First-principles data

Calculations on tetragonal KLiNb2O6(110) surface (P4mm) with r2SCAN+rVV10 yield a semilocal ionisation energy of 5.53 eV and a semilocal electron affinity of 3.26 eV. Calculations on LiP (P21/c) with HSE06 yield a computed band gap of 1.5 eV. With r2SCAN, we obtain for monoclinic Ba3HfTi2O9 (Cm) a net moment of 0.0 μB/atom. Calculations on rhombohedral Ca2PbBi2O9 (R-3) with G₀W₀@r2SCAN yield a computed band gap by G0W0 of 2.80 eV.